First-principles data

InGaZnO4 in P2/m, Ga-site Re, Ga and Zn ordered in rows, charge +3, spin 1/2, about Cs symmetry, nucleus: O with 1 Re at 1.81 Å and 2 Zn at 2.11 to 2.12 Å, 1.81 Å from the atom with the most spin by r²SCAN on HSE06 geometries (remark: in a test radical the isotropic part was over 25% off the all-electron value) => isotropic part of the ¹⁷O hyperfine tensor -15.9 MHz, electron–nuclear dipolar coupling constant T for ¹⁷O (A∥ = A_iso + 2T) -20.9 MHz
bare TiN(100) surface, reaction RuCp2 → C10H9Ru* + H* (by C-H scission, with the H going to the surface's N; RuCp2 = bis(cyclopentadienyl)ruthenium) at a full inhibitor layer of acetylacetone (enol) (bound by Hacac → C5H7O2* + ½ H2; 3.4 per nm²), 1.78 nm² cell, gas at 10 Pa by transition-state theory on optB88-vdW//r²SCAN+rVV10 (remark: not checked against measurements; from a constrained structure, not a true saddle; with estimated vibrations) => Arrhenius activation energy of the reaction from the adsorbed state at 250 °C 5.60 eV, log10[k(250 °C)/s⁻¹] for the adsorbed precursor state reacting -41.1, lg of the reactive collision probability at the surface at 250 °C -51.6
Si-I, pair made of a substitutional Pd atom and H in an interstitial position, charge 0, spin 1/2, about C1 symmetry, nucleus: Si with 4 Si at 2.34 to 2.36 Å, 5.97 Å from the atom with the most spin by PBEsol on HSE06 geometries (remark: the isotropic part lacks core polarization) => Fermi-contact hyperfine coupling a for silicon-29 -20.7 MHz, axial spin-dipolar term b of the ²⁹Si A-tensor (A∥ = a_iso + 2b) -3.85 MHz
the gas-phase dissociation Sn(NH2)4⁻ → Sn(NH2)3 + NH2⁻ by ωB97M-V//ωB97X-D3(BJ) (remark: not checked against measurements) => energy change on dissociation at 0 K 2.49 eV
bare Ru(0001), reaction C6H6 → C6H5* + H* (by C-H scission), 1.01 nm² cell by RPBE//r²SCAN+rVV10 (remark: r2SCAN+rVV10 missed its lab check on barriers) => energy barrier with respect to the adsorbed state 0.90 eV, ΔE‡ relative to the separated reactants 0.32 eV
the gas-phase dissociation IrI(CO)2⁺ → IrI(CO) + CO⁺ by ωB97M-V//ωB97X-D3(BJ) (remark: not checked against measurements; includes a large, rough spin-orbit shift; a ground state's spin is unsure) => energy change on dissociation at 0 K 7.53 eV
freestanding (100)-oriented rutile TiO2 (P42/mnm) film 6 cation layers thick, at +2% biaxial strain, bare by one-shot HSE06 on r²SCAN+rVV10 orbitals and geometries (remark: not checked against measurements; these methods wrongly put other TiO2 phases below rutile) => energy relative to the bulk rutile (P42/mnm) phase without strain 236.2 meV per cation, energy of the equally strained crystal that it was cut from relative to the bulk rutile (P42/mnm) phase without strain 35.1 meV per cation
MoSi2 in I4/mmm, Ru_i diffusion by optB86b-vdW on r²SCAN geometries (remark: not checked against measurements) => Em in the (001) plane 2.17 eV, migration energy for three-dimensional diffusion 2.65 eV
gaseous MoO2(OH)2, name: dihydroxodioxomolybdenum by ωB97M-V without VV10//ωB97X-D3(BJ) (remark: not checked against measurements) => orientationally averaged static electronic polarizability 7.74 Å3
Pd5HgP in P4/mmm, r2SCAN structure by HSE06 => average Fermi velocity 7.84 ×10⁵ m/s
polar orthorhombic (Pca21) ZrO2, stress-free by r²SCAN+rVV10 (remark: not checked against measurements) => VRH bulk modulus 212 GPa, shear modulus G (VRH) 110 GPa
Al3Sc in Pm-3m, vacancy-mediated migration of Pd, on Al's site, paired with a vacancy of Al by RPBE on r²SCAN geometries (remark: not checked against measurements; activation energies built on it missed their lab check) => migration energy for three-dimensional diffusion 1.16 eV, highest saddle-point energy for solute jumps, relative to the most stable solute–vacancy pair 1.16 eV
amorphous organosilica (SiCOH) with a quarter of its siloxane linkages replaced by Si-CH2-Si (represented by Si32C16O48H32), reaction Si-O + H2 → Si-H + H-O of one molecule with one Si-O bond, at one 1.63 Å bond picked as typical, with the attacked Si bonded to 4 O, and the leaving O to 2 Si at an angle of 144° to the bond by PBE0-D3(BJ) on r²SCAN+rVV10 geometries (remark: not checked against measurements; the glass is a bond-switching model) => relative energy ΔE of the reactant complex (free gas + empty glass = 0) -0.12 eV
C–C scission step star-C4* → CCC* + C* on the Si-terminated (10-12) facet of TaSi2, star-C4: three bare carbon atoms around a fourth by RPBE//rev-vdW-DF2 (remark: the surface itself rearranges) => forward activation barrier from the adsorbed reactant 0.90 eV
elementary step WBr2* + * → WBr* + Br* on W(110) by rev-vdW-DF2 (remark: this method missed its lab check) => forward activation barrier from the adsorbed reactant 0.46 eV
sinoite (Si2N2O), Si-site Cu, charge -2, spin 1/2, about C1 symmetry, nucleus: Si with 1 O at 1.64 Å and 3 N at 1.65 to 1.74 Å, 2.93 Å from the atom with the most spin by HSE06 (remark: the isotropic part lacks core polarization) => Fermi-contact hyperfine coupling a for silicon-29 4.73 MHz, axial spin-dipolar term b of the ²⁹Si A-tensor (A∥ = a_iso + 2b) 0.50 MHz
Al in Fm-3m, (3 -1 1) face, unreconstructed, vicinal to (100) by r²SCAN+rVV10 on rescaled PBEsol geometries (remark: not checked against measurements) => work function φ 4.3 eV
(10-10) 180° domain wall in wurtzite MgSe, the zigzag inversion boundary IDB*, at -3% biaxial strain across the polar axis by r²SCAN+rVV10 (remark: not checked against measurements; small changes of the gap are unreliable) => calculated energy band gap (of a single domain, on the supercell's k-mesh) 3.4 eV, calculated energy band gap (with the walls, on the supercell's k-mesh) 3.4 eV, upward shift of the valence band top from its single-domain position -0.01 eV, conduction band edge relative to a single domain's 0.04 eV
gaseous Co(MeCp)(cod), cod: 1,5-cyclooctadiene by ωB97M-V//PBE0-D3(BJ) => ground-state spin multiplicity (2S+1) 1
gas-phase ligand exchange Cu(acac)2 + SiH2Cl2 → CuH(acac) + SiHCl2OC(CH3)(CHC(CH3)(O)), acac: acetylacetonate by transition-state theory with Eckart tunneling on ωB97M-V//ωB97X-D3(BJ) (remark: not checked against measurements) => decadic logarithm of the fraction of reactive collisions in the infinite-pressure limit at 100 °C -12.8, decadic logarithm of the fraction of reactive collisions in the infinite-pressure limit at 200 °C -11.4, decadic logarithm of the fraction of reactive collisions in the infinite-pressure limit at 300 °C -10.6, decadic logarithm of the fraction of reactive collisions in the infinite-pressure limit at 400 °C -9.9
In-Ga-Zn oxide (amorphous, 3:1:2 metal atomic ratio), O atom (bonded to 3 In and 1 Ga at 1.89 to 2.37 Å), defect-free, quenched sample 7 by r²SCAN with semicore states (remark: such values missed their lab check; a learned potential made the glass) => electric quadrupole coupling constant C_Q of the O-17 nucleus 4.64 MHz
NiSi2 in Fm-3m, Ni-site vanadium by PBEsol (remark: not checked against measurements) => elastic dipole P, with Pij = P δij (positive for expansion of the host) 2.4 eV
isolated system of one neutral titanium atom and one neutral rhenium atom, lowest electronic state found, head-on collision, by centre-of-mass energy by scalar-relativistic Hartree-Fock (remark: not checked against measurements; lacks spin-orbit coupling, which matters here) => r_min at 10 eV 1.580 Å, r_min at 30 eV 1.307 Å, r_min at 100 eV 1.059 Å
bare RuAl(110) surface, O atom (bonded to C, and to Ru of the surface; one of 2 alike) of intact adsorbed CoCp(CO)2, coverage 1.00 per nm² by r²SCAN ΔSCF on r²SCAN+rVV10 geometries (remark: its lab check passed, but had no case like this) => O 1s core-electron binding energy (CEBE) from EF on a scale anchored to one measured line 530.83 eV
short-circuited Pt/PbTiO3/Pt heterostructure (tetragonal P4mm film, all layers (001)-oriented), 16 cation planes thick, ending in TiO2 below and PbO above, fcc Pt strained to fit the film, abrupt single-domain model, polarized toward the top interface, planes counted from the interface that the polarization points away from by r²SCAN+rVV10 (remark: not checked against measurements) => average atoms-in-molecules (AIM) charge per cation in cation layer 1 2.23 e, average atoms-in-molecules (AIM) charge per cation in cation layer 2 1.43 e, average atoms-in-molecules (AIM) charge per cation in cation layer 3 2.28 e, average atoms-in-molecules (AIM) charge per cation in cation layer 4 1.43 e, average atoms-in-molecules (AIM) charge per cation in cation layer 5 2.28 e, average atoms-in-molecules (AIM) charge per cation in cation layer 6 1.43 e
amorphous HfO2 film surface with an areal OH density of 6.7/nm², reaction O-[C3H9Si]* + Hf(OtBu)4 → O-Hf(OtBu)3* + [C3H9Si]OtBu (Hf(OtBu)4 = tetrakis(tert-butoxo)hafnium) at a full inhibitor layer of (dimethylamino)trimethylsilane (bound by SiMe3(NMe2) + H* → SiC3H9* + C2H7N; 2.5 per nm²), 1.19 nm² cell by optB88-vdW//r²SCAN+rVV10 (remark: not checked against measurements; crowded by its periodic images; one patch of a glass that a learned potential made) => energy barrier with respect to the adsorbed state 2.05 eV
single Ti atom adsorbed on free-standing pentagonal PdSe2 monolayer by dielectric-dependent range-separated hybrid r²SCAN => stable charge state at midgap Fermi level 0.00 e, maximum stable charge state 1 e, most negative thermodynamically stable charge -1 e
the gas-phase dissociation SeOF → SeO + F by CCSD(T)//ωB97X-D3(BJ) (remark: not checked against measurements) => ΔE_diss(0 K) 3.41 eV
dissociation of adsorbed MoO2NBr into adsorbed MoO2N and Br on Mo/N-terminated β-Mo2N(001) by RPBE//rev-vdW-DF2 => forward activation barrier from the adsorbed reactant 0.03 eV
GaN, layered hexagonal, buckling suppressed by constraint, cation-site dopants Zn (16.7%) and Si (16.7%), stress-free, one quasi-random Ga32Zn8Si8N48 cell by r2SCAN (remark: not checked against measurements) => relative energy (wurtzite phase = 0) 489.8 meV per formula unit
corundum (Al2O3), Al vacancy defect, charge 0, spin 3/2, about C3 symmetry, nucleus: Al with 6 O at 1.76 to 2.08 Å, 1.94 Å from the atom with the most spin, mean of 3 alike by r²SCAN on HSE06 geometries (remark: the ground state is unsure) => ²⁷Al CQ -5.03 MHz, local spin population from Voronoi analysis -0.007 electrons
Si–N bond-breaking reaction between OH⁻ and a cluster mimicking silicon nitride (Si(NH2)(OH)2-NH2) under aqueous conditions, 3 further explicit waters, etchant at 1 mol/L, associative path by ωB97M-V/SMD//B3LYP-D4 (remark: this method missed its lab check; ωB97M-V's Si-N barriers are far below those from measured etch rates) => ΔG‡(25 °C, largest rise from reactants or any earlier minimum) 48.0 kJ mol⁻¹, log10(k_Eyring/s⁻¹) per bond at 25 °C with 1 mol/L etchant 4.4, dilute-limit log k at 25 °C (k = second-order Eyring rate constant per bond in M⁻¹ s⁻¹) 4.4